Relaxed structures from a DFT study of these cases:
- dicobalt hexacarbonyl tert-butylacetylene adsorbed on amorphous Si3N4 with 4.3 NH2 and 4.3 NH per nm²
- the reaction CCTBA → Co2(CO)5(C6H10)* + CO (CCTBA = dicobalt hexacarbonyl tert-butylacetylene) on amorphous Si3N4 with 4.3 NH2 and 4.3 NH per nm²
- the reaction N-H* + CCTBA → N-Co2(CO)6(C6H10·H)* (with further changes of bonds; CCTBA = dicobalt hexacarbonyl tert-butylacetylene) on amorphous Si3N4 with 4.3 NH2 and 4.3 NH per nm²

They can include metastable forms and reference structures, such as a clean host or a free molecule. Learned potentials proposed many of the starting structures, and made any amorphous part.

A slab (C12Co2H38N46O6Si31), relaxed in r2SCAN+rVV10 with the first 39 atoms held:
135
Lattice="10.7284 0 0 0.5929 10.8538 0 0 0 32.5" pbc="T T F"
H 2.188 4.547 6
H 5.754 2.33 6.18
H 10.494 4.26 6.169
H 3.997 7.335 6.398
H 6.981 8.052 6.418
H 3.483 2.948 6.589
H 6.258 10.457 6.727
H 5.228 4.858 6.786
Si 1.007 4.578 6.898
H 1.956 8.568 7.009
H 10.335 1.802 7.178
N 3.734 6.919 7.282
Si 5.192 1.868 7.478
N 3.711 2.662 7.536
N 8.811 6.255 7.483
H 2.967 10.382 7.474
N 5.474 0.144 7.553
H 8.732 0.884 7.606
H 11.187 8.916 7.608
N 0.959 6.191 7.706
Si 7.428 7.49 7.714
N 8.138 0.096 7.828
Si 4.791 5.75 7.882
Si 2.231 7.385 7.867
N 10.335 8.554 8.019
N 1.193 3.546 8.276
Si 10.277 6.88 8.401
N 3.258 10.443 8.433
Si 10.619 2.415 8.501
N 6.178 6.616 8.522
Si 6.696 0.455 8.708
N 6.376 2.136 8.84
Si 2.89 3.427 8.774
Si 9.291 9.658 8.783
Si 8.696 4.95 8.914
N 7.897 8.588 8.904
N 9.094 3.269 8.985
N 3.942 4.813 9.137
N 2.371 7.853 9.543
Si 2.252 0.797 9.612
N 0.532 1.141 9.566
Si 3.471 9.263 9.64
Si 7.492 3.032 9.844
N 9.802 5.965 9.786
N 7.274 4.749 9.896
N 3.074 2.261 9.995
N 4.972 8.644 9.998
Si 6.622 8.929 10.006
Si 6.404 6.201 10.216
N 7.098 10.532 10.342
N 9.645 10.515 10.306
Si 3.913 5.084 10.821
N 3.39 10.565 10.813
Si 10.519 0.262 10.901
Si 1.999 7.076 11.113
N 6.941 7.637 11.137
N 4.994 6.275 11.226
N 2.298 5.344 11.274
Si 10.064 5.742 11.445
N 7.772 2.461 11.464
Si 8.426 10.296 11.491
Si 3.639 2.439 11.622
N 4.631 3.78 11.609
Si 4.781 7.945 11.636
N 0.956 9.674 11.614
N 10.537 4.105 11.818
N 0.411 7.047 11.759
N 3.077 8.022 12.146
N 4.717 1.245 12.225
N 10.447 1.347 12.277
Si 9.422 2.784 12.273
N 8.957 8.818 12.319
Si 4.323 10.703 12.277
Si 1.469 4.26 12.403
Si 10.633 8.555 12.414
Si 6.423 1.745 12.53
H 5.027 4.057 12.499
N 8.755 6.024 12.502
Si 7.901 7.474 12.546
N 2.21 2.683 12.579
N 5.225 9.287 12.703
Si 2.128 9.356 12.85
H 6.192 9.584 12.82
N 7.255 0.276 12.863
H 8.516 5.257 13.125
Si 1.238 1.405 13.235
N 2.906 10.83 13.336
H 7.633 0.045 13.769
N 6.209 2.747 13.898
N 8.976 3.26 13.882
N 0.836 8.805 13.875
N 1.618 4.979 13.955
N 6.976 7.336 13.974
H 6.795 3.544 14.092
H 1.335 5.941 14.071
H 5.296 2.81 14.32
H 6.324 8.019 14.315
H 8.453 2.585 14.428
H 9.816 3.479 14.409
H 7.403 6.826 14.732
H 0.9 8.174 14.659
N 0.73 1.877 14.814
H 1.392 4.418 14.763
H 5.049 9.373 14.997
H 10.68 1.347 15.185
H 1.475 1.877 15.498
H 2.755 7.739 16.006
H 2.294 10.327 15.97
O 3.681 2.19 16.064
C 5.165 9.426 16.075
O 7.793 0.726 16.199
C 4.248 1.315 16.541
C 6.76 0.455 16.615
O 8.973 8.446 16.622
O 5.505 5.734 16.701
C 7.869 8.452 16.922
C 5.743 6.813 16.996
C 2.572 7.796 17.082
C 2.162 10.263 17.051
Co 5.159 0.007 17.249
C 4.445 9.378 17.204
H 1.502 7.668 17.265
H 1.108 10.058 17.257
Co 6.162 8.454 17.442
H 1.822 0.374 17.498
H 3.098 6.968 17.56
C 3.032 9.149 17.652
C 5.134 0.449 18.977
C 6.234 8.318 19.219
C 2.897 9.143 19.171
H 1.851 9 19.452
H 3.479 8.335 19.617
H 3.235 10.088 19.599
O 5.113 0.732 20.084
O 6.275 8.236 20.358

A slab (C12Co2H38N46O6Si31), relaxed in r2SCAN+rVV10 with the first 39 atoms held:
135
Lattice="10.7284 0 0 0.5929 10.8538 0 0 0 32.5" pbc="T T F"
H 2.188 4.547 6
H 5.754 2.33 6.18
H 10.494 4.26 6.169
H 3.997 7.335 6.398
H 6.981 8.052 6.418
H 3.483 2.948 6.589
H 6.258 10.457 6.727
H 5.228 4.858 6.786
Si 1.007 4.578 6.898
H 1.956 8.568 7.009
H 10.335 1.802 7.178
N 3.734 6.919 7.282
Si 5.192 1.868 7.478
N 3.711 2.662 7.536
N 8.811 6.255 7.483
H 2.967 10.382 7.474
N 5.474 0.144 7.553
H 8.732 0.884 7.606
H 11.187 8.916 7.608
N 0.959 6.191 7.706
Si 7.428 7.49 7.714
N 8.138 0.096 7.828
Si 4.791 5.75 7.882
Si 2.231 7.385 7.867
N 10.335 8.554 8.019
N 1.193 3.546 8.276
Si 10.277 6.88 8.401
N 3.258 10.443 8.433
Si 10.619 2.415 8.501
N 6.178 6.616 8.522
Si 6.696 0.455 8.708
N 6.376 2.136 8.84
Si 2.89 3.427 8.774
Si 9.291 9.658 8.783
Si 8.696 4.95 8.914
N 7.897 8.588 8.904
N 9.094 3.269 8.985
N 3.942 4.813 9.137
N 2.371 7.853 9.543
Si 2.256 0.797 9.613
N 0.535 1.14 9.562
Si 3.474 9.263 9.64
Si 7.495 3.03 9.848
N 9.787 5.979 9.786
N 7.28 4.75 9.908
N 3.076 2.261 9.995
N 4.975 8.64 9.989
Si 6.623 8.931 10.007
Si 6.405 6.203 10.215
N 7.103 10.532 10.342
N 9.652 10.515 10.307
Si 3.923 5.075 10.827
N 3.397 10.565 10.814
Si 10.527 0.267 10.902
Si 2.003 7.064 11.111
N 6.946 7.637 11.136
N 4.996 6.274 11.225
N 2.306 5.331 11.292
Si 10.043 5.756 11.441
N 7.781 2.459 11.471
Si 8.434 10.296 11.491
Si 3.642 2.439 11.626
N 4.639 3.773 11.61
Si 4.78 7.946 11.629
N 0.958 9.679 11.623
N 10.507 4.114 11.776
N 0.411 7.038 11.752
N 3.079 8.012 12.138
N 4.72 1.248 12.239
N 10.466 1.356 12.271
Si 9.436 2.772 12.271
N 8.968 8.818 12.322
Si 4.328 10.702 12.283
Si 1.424 4.232 12.369
Si 10.644 8.55 12.407
Si 6.434 1.74 12.539
H 5.089 4.005 12.491
N 2.2 2.687 12.574
N 8.773 6.056 12.556
Si 7.886 7.497 12.56
N 5.224 9.284 12.688
Si 2.139 9.345 12.848
H 6.186 9.574 12.843
N 7.267 0.272 12.863
H 8.402 5.258 13.059
Si 1.252 1.381 13.269
N 2.911 10.816 13.335
H 7.602 0.004 13.776
N 6.238 2.809 13.85
N 9.082 3.243 13.908
N 0.861 8.753 13.87
N 1.291 4.839 13.997
N 6.939 7.407 13.973
H 0.989 5.805 14.053
H 7.02 3.342 14.203
H 6.176 8.023 14.207
H 9.837 3.811 14.284
H 5.518 2.636 14.533
H 2.137 4.74 14.547
H 8.88 2.497 14.564
H 0.998 8.032 14.563
H 7.321 6.943 14.782
N 0.817 1.592 14.907
H 9.587 7.069 15.081
H 0.488 2.483 15.242
H 9.722 10.133 15.261
H 1.484 1.197 15.554
C 9.582 7.213 16.151
H 8.181 10.159 16.168
C 9.249 10.382 16.214
H 8.78 0.6 16.389
O 2.555 6.86 16.43
H 1.143 9.648 16.359
O 7.206 4.291 16.629
C 1.519 6.72 16.897
O 5.997 8.592 16.945
C 7.619 5.293 16.995
C 9.718 8.135 17.111
O 10.394 3.59 17.198
C 6.901 7.922 17.154
C 0.709 9.91 17.324
C 10.522 4.716 17.365
C 9.932 9.603 17.353
H 0.256 0.129 17.474
Co 8.251 6.875 17.536
Co 10.663 6.472 17.593
H 1.232 9.377 18.121
H 8.279 9.885 18.741
C 9.361 10.027 18.706
H 8.979 0.231 18.879
C 11.039 6.796 19.309
C 8.079 6.918 19.303
H 9.809 9.454 19.52
O 7.972 6.945 20.44
O 0.577 7.03 20.394

A slab (C12Co2H38N46O6Si31), relaxed in r2SCAN+rVV10 with the first 39 atoms held:
135
Lattice="10.7284 0 0 0.5929 10.8538 0 0 0 32.5" pbc="T T F"
H 2.188 4.547 6
H 5.754 2.33 6.18
H 10.494 4.26 6.169
H 3.997 7.335 6.398
H 6.981 8.052 6.418
H 3.483 2.948 6.589
H 6.258 10.457 6.727
H 5.228 4.858 6.786
Si 1.007 4.578 6.898
H 1.956 8.568 7.009
H 10.335 1.802 7.178
N 3.734 6.919 7.282
Si 5.192 1.868 7.478
N 3.711 2.662 7.536
N 8.811 6.255 7.483
H 2.967 10.382 7.474
N 5.474 0.144 7.553
H 8.732 0.884 7.606
H 11.187 8.916 7.608
N 0.959 6.191 7.706
Si 7.428 7.49 7.714
N 8.138 0.096 7.828
Si 4.791 5.75 7.882
Si 2.231 7.385 7.867
N 10.335 8.554 8.019
N 1.193 3.546 8.276
Si 10.277 6.88 8.401
N 3.258 10.443 8.433
Si 10.619 2.415 8.501
N 6.178 6.616 8.522
Si 6.696 0.455 8.708
N 6.376 2.136 8.84
Si 2.89 3.427 8.774
Si 9.291 9.658 8.783
Si 8.696 4.95 8.914
N 7.897 8.588 8.904
N 9.094 3.269 8.985
N 3.942 4.813 9.137
N 2.371 7.853 9.543
Si 2.235 0.798 9.611
N 0.52 1.121 9.593
Si 3.465 9.265 9.639
Si 7.496 3.031 9.842
N 9.789 5.993 9.789
N 7.275 4.747 9.892
N 3.068 2.259 9.994
N 4.977 8.672 9.966
Si 6.624 8.937 9.995
Si 6.387 6.187 10.205
N 9.72 10.443 10.342
N 7.128 10.538 10.324
Si 3.897 5.087 10.825
N 3.336 10.555 10.823
Si 10.551 0.242 11.005
Si 2.001 7.092 11.124
N 6.884 7.633 11.133
N 4.977 6.277 11.203
N 2.29 5.361 11.305
Si 10.043 5.766 11.44
N 7.796 2.461 11.458
Si 8.431 10.302 11.478
Si 3.645 2.458 11.619
N 4.635 3.794 11.599
Si 4.82 7.952 11.602
N 10.513 4.133 11.763
N 0.408 7.075 11.784
N 0.875 9.692 12.043
N 3.106 8.052 12.08
N 4.752 1.265 12.184
N 10.494 1.401 12.29
Si 9.448 2.801 12.268
N 8.858 8.803 12.251
Si 4.36 10.73 12.251
Si 1.421 4.254 12.395
Si 6.455 1.761 12.527
H 5.057 4.035 12.492
N 8.715 6.034 12.491
Si 10.494 8.491 12.504
N 2.223 2.717 12.587
Si 7.83 7.471 12.554
N 5.238 9.303 12.661
N 7.307 0.305 12.853
Si 2.294 9.34 12.944
H 6.193 9.579 12.871
H 8.522 5.283 13.147
N 2.396 0.025 13.329
Si 1.286 1.408 13.29
N 6.227 2.824 13.836
H 8.155 10.833 13.773
N 9.07 3.287 13.892
N 1.223 4.808 14.009
N 7.07 7.468 14.08
H 6.981 3.394 14.188
H 0.871 5.741 14.183
H 9.835 3.822 14.301
H 6.261 8.031 14.299
N 10.536 8.255 14.272
O 1.982 8.614 14.435
H 8.778 2.573 14.547
H 5.479 2.67 14.493
O 4.201 6.341 14.576
H 7.012 6.587 14.571
H 1.971 4.62 14.662
H 9.669 8.003 14.733
N 0.816 1.548 14.915
C 0.892 8.205 15.053
H 0.257 2.32 15.24
H 1.533 1.34 15.595
C 3.634 6.309 15.577
H 4.015 9.313 15.651
O 9.561 5.52 16.586
C 4.519 9.294 16.617
C 10.361 6.336 16.731
H 5.176 8.421 16.654
H 5.142 10.189 16.703
H 2.079 10.573 16.819
Co 0.861 7.6 16.878
Co 2.869 6.172 17.161
C 1.995 4.637 17.282
O 1.445 3.634 17.388
C 10.601 8.92 17.398
C 2.577 8.075 17.661
O 9.92 9.787 17.72
C 2.662 10.532 17.74
H 2.716 0.558 17.799
C 3.511 9.253 17.769
C 4.274 5.792 18.129
C 1.866 7.263 18.468
H 1.968 10.565 18.582
O 5.196 5.513 18.751
C 4.266 9.176 19.103
H 4.875 8.273 19.159
H 4.931 10.037 19.205
H 1.685 7.068 19.514
H 3.571 9.176 19.944

A slab (C12Co2H38N46O6Si31), relaxed in r2SCAN+rVV10 with the first 39 atoms held:
135
Lattice="10.7284 0 0 0.5929 10.8538 0 0 0 32.5" pbc="T T F"
H 2.188 4.547 6
H 5.754 2.33 6.18
H 10.494 4.26 6.169
H 3.997 7.335 6.398
H 6.981 8.052 6.418
H 3.483 2.948 6.589
H 6.258 10.457 6.727
H 5.228 4.858 6.786
Si 1.007 4.578 6.898
H 1.956 8.568 7.009
H 10.335 1.802 7.178
N 3.734 6.919 7.282
Si 5.192 1.868 7.478
N 3.711 2.662 7.536
N 8.811 6.255 7.483
H 2.967 10.382 7.474
N 5.474 0.144 7.553
H 8.732 0.884 7.606
H 11.187 8.916 7.608
N 0.959 6.191 7.706
Si 7.428 7.49 7.714
N 8.138 0.096 7.828
Si 4.791 5.75 7.882
Si 2.231 7.385 7.867
N 10.335 8.554 8.019
N 1.193 3.546 8.276
Si 10.277 6.88 8.401
N 3.258 10.443 8.433
Si 10.619 2.415 8.501
N 6.178 6.616 8.522
Si 6.696 0.455 8.708
N 6.376 2.136 8.84
Si 2.89 3.427 8.774
Si 9.291 9.658 8.783
Si 8.696 4.95 8.914
N 7.897 8.588 8.904
N 9.094 3.269 8.985
N 3.942 4.813 9.137
N 2.371 7.853 9.543
Si 2.265 0.795 9.617
N 0.544 1.142 9.563
Si 3.486 9.26 9.63
Si 7.495 3.029 9.839
N 9.799 5.965 9.785
N 7.275 4.741 9.894
N 3.08 2.264 10.001
N 4.98 8.625 9.997
Si 6.637 8.919 10.038
Si 6.423 6.2 10.215
N 7.103 10.532 10.342
N 9.648 10.531 10.309
Si 3.921 5.093 10.823
N 3.43 10.559 10.809
Si 10.528 0.272 10.896
Si 1.97 7.065 11.103
N 7.025 7.594 11.104
N 5.011 6.281 11.243
N 2.298 5.341 11.278
Si 10.037 5.741 11.443
N 7.782 2.457 11.459
Si 8.429 10.342 11.503
Si 3.656 2.446 11.626
N 4.641 3.79 11.602
Si 4.71 7.942 11.617
N 0.97 9.685 11.605
N 10.521 4.103 11.798
N 0.387 7.048 11.757
N 3.039 7.994 12.141
N 4.739 1.265 12.245
N 10.481 1.356 12.272
Si 9.427 2.773 12.27
N 8.972 8.864 12.345
Si 4.377 10.702 12.268
Si 1.45 4.251 12.379
Si 10.644 8.575 12.407
H 5.068 4.052 12.482
N 8.735 6.028 12.513
Si 7.931 7.516 12.535
Si 6.448 1.768 12.55
N 2.228 2.699 12.59
N 5.254 9.274 12.598
Si 2.146 9.364 12.836
N 7.384 0.382 12.895
Si 1.267 1.398 13.231
H 8.579 5.323 13.226
N 2.939 10.831 13.32
H 5.837 9.139 13.419
H 7.871 10.671 13.725
N 6.2 2.8 13.893
N 8.993 3.227 13.89
N 0.859 8.803 13.868
N 1.485 4.952 13.963
N 7.079 7.692 14.033
H 0.958 5.811 14.057
H 6.833 3.537 14.161
H 5.293 2.848 14.325
H 6.407 6.969 14.262
H 8.497 2.513 14.413
H 9.829 3.451 14.42
O 4.567 5.738 14.597
H 0.959 8.095 14.581
H 1.206 4.297 14.685
N 0.781 1.837 14.837
H 7.707 7.787 14.822
H 10.718 1.304 15.177
H 4.314 8.485 15.407
H 1.53 1.74 15.512
C 3.964 5.774 15.566
H 4.857 10.067 15.952
C 4.781 9.015 16.24
H 5.79 8.621 16.377
H 2.072 8.945 16.423
O 0.442 6.603 16.519
O 7.183 5.849 16.589
C 1.52 6.294 16.753
H 2.609 10.494 17.055
Co 3.143 5.794 17.158
C 2.546 9.426 17.278
C 6.361 5.949 17.379
C 2.813 4.069 17.455
C 3.96 8.876 17.518
O 2.614 2.953 17.614
C 3.848 7.444 17.955
H 1.912 9.293 18.157
H 4.613 10.741 18.389
Co 5.088 6.054 18.613
C 4.624 9.68 18.646
H 5.662 9.375 18.786
C 3.269 6.669 18.887
C 5.031 4.447 19.387
H 4.092 9.551 19.591
H 2.622 6.712 19.748
O 4.973 3.424 19.892
C 5.926 6.927 19.878
O 6.479 7.468 20.721

A slab (C12Co2H38N46O6Si31), relaxed in r2SCAN+rVV10 with the first 39 atoms held:
135
Lattice="10.7284 0 0 0.5929 10.8538 0 0 0 32.5" pbc="T T F"
H 2.188 4.547 6
H 5.754 2.33 6.18
H 10.494 4.26 6.169
H 3.997 7.335 6.398
H 6.981 8.052 6.418
H 3.483 2.948 6.589
H 6.258 10.457 6.727
H 5.228 4.858 6.786
Si 1.007 4.578 6.898
H 1.956 8.568 7.009
H 10.335 1.802 7.178
N 3.734 6.919 7.282
Si 5.192 1.868 7.478
N 3.711 2.662 7.536
N 8.811 6.255 7.483
H 2.967 10.382 7.474
N 5.474 0.144 7.553
H 8.732 0.884 7.606
H 11.187 8.916 7.608
N 0.959 6.191 7.706
Si 7.428 7.49 7.714
N 8.138 0.096 7.828
Si 4.791 5.75 7.882
Si 2.231 7.385 7.867
N 10.335 8.554 8.019
N 1.193 3.546 8.276
Si 10.277 6.88 8.401
N 3.258 10.443 8.433
Si 10.619 2.415 8.501
N 6.178 6.616 8.522
Si 6.696 0.455 8.708
N 6.376 2.136 8.84
Si 2.89 3.427 8.774
Si 9.291 9.658 8.783
Si 8.696 4.95 8.914
N 7.897 8.588 8.904
N 9.094 3.269 8.985
N 3.942 4.813 9.137
N 2.371 7.853 9.543
Si 2.262 0.794 9.617
N 0.54 1.139 9.561
Si 3.486 9.26 9.629
Si 7.495 3.029 9.839
N 9.802 5.961 9.786
N 7.274 4.741 9.892
N 3.078 2.26 9.996
N 4.979 8.624 10
Si 6.638 8.917 10.038
Si 6.422 6.198 10.216
N 7.099 10.531 10.344
N 9.641 10.528 10.313
Si 3.919 5.096 10.823
N 3.428 10.557 10.809
Si 10.523 0.27 10.894
Si 1.964 7.067 11.101
N 7.032 7.59 11.097
N 2.293 5.344 11.266
N 5.012 6.282 11.251
Si 10.039 5.739 11.446
N 7.785 2.459 11.459
Si 8.422 10.343 11.509
Si 3.656 2.447 11.62
N 4.636 3.791 11.594
Si 4.704 7.944 11.617
N 0.965 9.679 11.594
N 10.526 4.108 11.821
N 11.11 7.051 11.76
N 3.034 7.99 12.146
N 4.741 1.268 12.241
N 10.48 1.353 12.269
Si 9.431 2.771 12.275
Si 4.378 10.706 12.267
Si 1.462 4.258 12.385
Si 10.636 8.577 12.412
N 8.96 8.864 12.36
Si 6.447 1.775 12.546
H 5.085 4.016 12.477
N 8.729 6.022 12.509
Si 7.925 7.509 12.534
N 2.227 2.698 12.578
N 5.257 9.274 12.596
Si 2.14 9.373 12.826
N 7.382 0.388 12.901
Si 1.269 1.404 13.226
H 8.585 5.326 13.233
N 2.936 10.834 13.313
H 5.781 9.129 13.453
H 7.85 10.67 13.724
N 6.185 2.873 13.832
N 9.003 3.195 13.91
N 0.856 8.82 13.862
N 1.572 4.969 13.957
N 7.054 7.638 14.035
H 1.111 5.861 14.079
H 6.921 3.453 14.205
H 6.423 6.869 14.235
H 8.571 2.426 14.412
H 5.395 2.745 14.443
H 9.855 3.415 14.418
H 0.97 8.152 14.609
H 1.319 4.34 14.709
N 0.788 1.865 14.821
H 7.683 7.731 14.825
H 3.017 7.102 14.928
H 10.77 1.302 15.21
H 1.552 1.866 15.487
H 5.291 5.422 15.546
O 4.976 10.365 15.817
C 3.015 7.247 16.002
O 9.873 7.128 16.306
C 4.175 9.743 16.344
H 6.181 7.738 16.426
C 5.247 5.093 16.586
H 4.45 4.352 16.663
C 10.924 6.975 16.736
H 6.191 4.606 16.841
O 11.268 10.32 16.843
C 1.512 9.725 16.931
C 3.733 6.966 17.097
Co 2.995 8.777 17.21
O 1.874 3.764 17.273
C 1.852 4.909 17.311
Co 1.81 6.65 17.427
C 6.157 7.28 17.414
C 4.997 6.28 17.532
H 7.106 6.765 17.583
H 6.061 8.076 18.155
C 3.463 9.159 18.888
C 4.906 5.788 18.976
H 4.13 5.029 19.087
C 1.633 6.803 19.187
H 5.859 5.35 19.281
H 4.68 6.611 19.656
O 3.811 9.4 19.949
O 1.529 6.909 20.32

A slab (C11Co2H38N46O5Si31), relaxed in r2SCAN+rVV10 with the first 39 atoms held:
133
Lattice="10.7284 0 0 0.5929 10.8538 0 0 0 32.5" pbc="T T F"
H 2.188 4.547 6
H 5.754 2.33 6.18
H 10.494 4.26 6.169
H 3.997 7.335 6.398
H 6.981 8.052 6.418
H 3.483 2.948 6.589
H 6.258 10.457 6.727
H 5.228 4.858 6.786
Si 1.007 4.578 6.898
H 1.956 8.568 7.009
H 10.335 1.802 7.178
N 3.734 6.919 7.282
Si 5.192 1.868 7.478
N 3.711 2.662 7.536
N 8.811 6.255 7.483
H 2.967 10.382 7.474
N 5.474 0.144 7.553
H 8.732 0.884 7.606
H 11.187 8.916 7.608
N 0.959 6.191 7.706
Si 7.428 7.49 7.714
N 8.138 0.096 7.828
Si 4.791 5.75 7.882
Si 2.231 7.385 7.867
N 10.335 8.554 8.019
N 1.193 3.546 8.276
Si 10.277 6.88 8.401
N 3.258 10.443 8.433
Si 10.619 2.415 8.501
N 6.178 6.616 8.522
Si 6.696 0.455 8.708
N 6.376 2.136 8.84
Si 2.89 3.427 8.774
Si 9.291 9.658 8.783
Si 8.696 4.95 8.914
N 7.897 8.588 8.904
N 9.094 3.269 8.985
N 3.942 4.813 9.137
N 2.371 7.853 9.543
Si 2.256 0.797 9.613
N 0.535 1.136 9.557
Si 3.474 9.264 9.635
Si 7.495 3.028 9.847
N 9.781 5.982 9.788
N 7.278 4.747 9.904
N 3.073 2.262 9.996
N 4.979 8.637 9.977
Si 6.63 8.929 10.011
Si 6.414 6.202 10.217
N 7.104 10.531 10.345
N 9.652 10.511 10.309
Si 3.923 5.079 10.83
N 3.403 10.563 10.811
Si 10.53 0.264 10.9
Si 1.992 7.064 11.11
N 6.974 7.63 11.135
N 5.006 6.278 11.235
N 2.307 5.337 11.298
Si 10.034 5.751 11.442
N 7.782 2.453 11.465
Si 8.435 10.31 11.496
Si 3.64 2.442 11.627
N 4.637 3.777 11.608
Si 4.753 7.953 11.603
N 0.958 9.673 11.613
N 0.399 7.038 11.749
N 10.507 4.117 11.776
N 3.073 8.014 12.131
N 4.725 1.251 12.232
N 10.474 1.354 12.264
Si 9.44 2.768 12.267
Si 4.329 10.709 12.284
Si 1.423 4.238 12.384
Si 10.648 8.549 12.415
N 8.967 8.834 12.352
Si 6.436 1.752 12.545
H 5.087 3.992 12.495
N 8.745 6.043 12.549
N 2.202 2.693 12.579
Si 7.91 7.506 12.563
N 5.222 9.275 12.673
Si 2.139 9.354 12.841
H 6.186 9.57 12.804
N 7.281 0.291 12.87
H 8.506 5.276 13.169
Si 1.253 1.385 13.274
N 2.913 10.82 13.328
N 6.228 2.846 13.838
H 8.156 10.824 13.785
N 9.086 3.236 13.893
H 5.998 7.838 13.912
N 0.876 8.757 13.861
N 1.269 4.825 14.007
H 0.914 5.767 14.12
N 6.943 7.487 14.056
H 7.023 3.362 14.192
H 9.834 3.798 14.291
H 6.854 6.527 14.38
H 8.827 2.516 14.557
H 5.557 2.606 14.552
H 2.074 4.707 14.609
H 1.005 8.078 14.596
N 0.815 1.585 14.914
H 9.84 9.354 15.015
H 0.509 2.487 15.246
O 5.103 0.172 15.42
C 6.32 10.061 15.513
H 1.48 1.18 15.558
C 9.092 9.067 15.743
O 7.84 5.141 15.941
Co 7.23 8.639 15.872
H 9.074 1.018 16.281
C 8.355 6.095 16.34
H 7.305 1.194 16.375
O 1.162 7.017 16.722
C 10.773 7.247 16.875
C 6.01 7.951 16.944
C 8.632 9.475 16.931
C 8.219 1.073 16.96
Co 9.059 7.538 17.019
H 8.331 1.959 17.591
O 5.277 7.548 17.728
C 8.755 10.663 17.839
H 10.92 10.447 17.908
H 6.049 0.017 18.289
C 10.084 10.551 18.603
C 8.676 7.406 18.747
C 7.588 10.752 18.82
H 9.646 0.599 19.199
H 10.084 9.692 19.274
H 7.522 9.854 19.436
H 7.126 0.756 19.483
O 8.472 7.294 19.868

A slab (C11Co2H38N46O5Si31), relaxed in r2SCAN+rVV10 with the first 39 atoms held:
133
Lattice="10.7284 0 0 0.5929 10.8538 0 0 0 32.5" pbc="T T F"
H 2.188 4.547 6
H 5.754 2.33 6.18
H 10.494 4.26 6.169
H 3.997 7.335 6.398
H 6.981 8.052 6.418
H 3.483 2.948 6.589
H 6.258 10.457 6.727
H 5.228 4.858 6.786
Si 1.007 4.578 6.898
H 1.956 8.568 7.009
H 10.335 1.802 7.178
N 3.734 6.919 7.282
Si 5.192 1.868 7.478
N 3.711 2.662 7.536
N 8.811 6.255 7.483
H 2.967 10.382 7.474
N 5.474 0.144 7.553
H 8.732 0.884 7.606
H 11.187 8.916 7.608
N 0.959 6.191 7.706
Si 7.428 7.49 7.714
N 8.138 0.096 7.828
Si 4.791 5.75 7.882
Si 2.231 7.385 7.867
N 10.335 8.554 8.019
N 1.193 3.546 8.276
Si 10.277 6.88 8.401
N 3.258 10.443 8.433
Si 10.619 2.415 8.501
N 6.178 6.616 8.522
Si 6.696 0.455 8.708
N 6.376 2.136 8.84
Si 2.89 3.427 8.774
Si 9.291 9.658 8.783
Si 8.696 4.95 8.914
N 7.897 8.588 8.904
N 9.094 3.269 8.985
N 3.942 4.813 9.137
N 2.371 7.853 9.543
Si 2.256 0.797 9.613
N 0.535 1.136 9.556
Si 3.474 9.265 9.635
Si 7.495 3.028 9.847
N 9.781 5.982 9.788
N 7.279 4.747 9.904
N 3.073 2.262 9.996
N 4.979 8.637 9.977
Si 6.63 8.929 10.011
Si 6.414 6.202 10.217
N 7.104 10.531 10.345
N 9.652 10.511 10.308
Si 3.922 5.08 10.83
N 3.403 10.564 10.811
Si 10.531 0.263 10.899
Si 1.991 7.065 11.11
N 6.973 7.63 11.135
N 5.005 6.278 11.235
N 2.306 5.337 11.298
Si 10.034 5.752 11.442
N 7.782 2.452 11.464
Si 8.435 10.312 11.496
Si 3.64 2.442 11.627
N 4.637 3.777 11.608
Si 4.753 7.953 11.603
N 0.959 9.672 11.613
N 10.507 4.117 11.778
N 0.399 7.039 11.75
N 3.073 8.014 12.131
N 4.725 1.251 12.232
N 10.476 1.354 12.263
Si 9.441 2.767 12.267
Si 4.328 10.709 12.284
Si 1.423 4.239 12.384
Si 10.647 8.55 12.416
N 8.966 8.835 12.351
Si 6.436 1.753 12.545
H 5.087 3.992 12.494
N 8.745 6.044 12.549
N 2.202 2.694 12.579
Si 7.91 7.508 12.563
N 5.222 9.275 12.673
Si 2.139 9.354 12.842
H 6.186 9.57 12.804
N 7.284 0.294 12.87
H 8.504 5.276 13.168
Si 1.254 1.385 13.274
N 2.913 10.82 13.328
N 6.227 2.849 13.836
H 8.146 10.817 13.786
N 9.084 3.23 13.893
H 6 7.836 13.916
N 0.874 8.759 13.862
N 1.271 4.827 14.008
H 0.916 5.769 14.12
N 6.947 7.491 14.058
H 7.025 3.357 14.193
H 9.828 3.796 14.293
H 6.867 6.534 14.39
H 5.555 2.608 14.55
H 8.834 2.505 14.554
H 2.081 4.712 14.604
H 0.997 8.087 14.604
N 0.815 1.59 14.914
H 9.834 9.4 15.022
H 0.523 2.497 15.244
O 5.084 0.181 15.41
C 6.305 10.073 15.504
H 1.478 1.179 15.558
C 9.084 9.11 15.747
O 7.908 5.165 15.931
Co 7.226 8.66 15.869
H 9.072 1.063 16.313
H 7.299 1.226 16.345
C 8.402 6.127 16.338
O 1.182 7.135 16.812
C 10.784 7.335 16.932
C 6.011 7.957 16.936
C 8.614 9.516 16.932
C 8.193 1.114 16.962
Co 9.059 7.586 17.03
H 8.276 2.003 17.593
O 5.281 7.541 17.716
C 8.71 10.705 17.842
H 10.874 10.506 17.979
H 5.99 0.054 18.232
C 10.014 10.601 18.646
C 8.642 7.442 18.749
C 7.514 10.79 18.789
H 9.549 0.649 19.249
H 9.999 9.74 19.314
H 7.433 9.89 19.401
H 7.031 0.793 19.457
O 8.413 7.326 19.865
